Computed values

Compound, Space group, Case, Method, Frequency below which phonons contribute 50% of κL [1/cm], Frequency below which phonons contribute 90% of κL [1/cm]
FeAs2, Pnnm, at 600 K, r²SCAN, 126, 228
Be2CaP2, #164, at 600 K, r²SCAN, 146, 268